[DFT-r2SCAN] LaCN₂F in P2₁/m: heat of formation = -1.89 eV per atom
[BEEF-vdW] SnNi₃C in Pm3̄m, compare: elements: DFT formation energy E_form (BEEF-vdW) = 0.074 eV per atom, formation energy uncertainty from the BEEF-vdW ensemble = 0.115 eV per atom
[DFT-r2SCAN] TaU₂ in P6/mmm: net spin moment = 0.00 μB per atom
[DFT-PBE] Ag₃Rb₃As₂ in R3̄m: net spin moment = 0.00 μB per atom
[r²SCAN+U] Mo₂O₁₁P₂ in C2/m: ρ_calc = 3.63 g/cc, formation energy with respect to competing phases = 11 meV/atom
[r²SCAN+rVV10] BeNi2O5 in P3m1: shear modulus = 58 GPa, E = 146 GPa
[r²SCANh] SrBaNH in R3m: computed electronic band gap = 2.56 eV
[DFT-r2SCAN] Pd₂SeI₂ in I4₁/amd: heat of formation = -0.30 eV per atom